Computed values

| compound | symmetry | system | method | remark | result |
|---|---|---|---|---|---|
| ordered CdS0.25Se0.75 | P3m1, trigonal | - | r2SCAN+D3(BJ) | - | volume 27.5 Å³ per atom |
| SrPd4O8 | R-3m | - | rMS-RPBEl | - | computed energy band gap 0.00 eV |
| Al2GaAs3 | I-4m2, tetragonal | - | GFN1-xTB (tight binding) | - | volume 22.4 Å³ per atom |
| BaSiF6 | Fm-3m | - | hybrid DFT (HSE06) | - | computed energy band gap 9.07 eV |
| PtMn5 | Cmmm, orthorhombic | - | DFT (PBEsol) | doubtful | net magnetization 0.16 μB per atom |
| Zn2AuMgSe4 | I-42m, tetragonal | +2.4% biaxial strain in the (001) plane | DFT (r2SCAN) | - | lowest optical phonon frequency at Γ (imaginary shown as negative) 36.02 cm-1 |
| SO2 (sulfur dioxide) | P1, triclinic | at 2 GPa | r2SCAN+D3(BJ)-ATM | - | computed direct band gap 3.103 eV |
| AgAs | P-3m1, trigonal | - | DFT (r2SCAN) | - | formation energy per atom 0.17 eV per atom |
| LaLiSe2 | P-3m1, trigonal | - | DFT (LDA) | doubtful: it includes the strain energy of another functional's geometry | formation energy per atom -1.63 eV per atom |
| In3ZnPTe4 | P1, triclinic | - | DFT (r2SCAN) | - | computed direct band gap 1.224 eV |
| K3InI4 | I4/mmm | +3% uniaxial strain along [100] | SevenNet-0 (machine-learned potential) | - | volume 47.6 Å³ per atom |
| CsAgSe | P4/nmm | - | DFT (r2SCAN) | - | volume 30.9 Å³ per atom |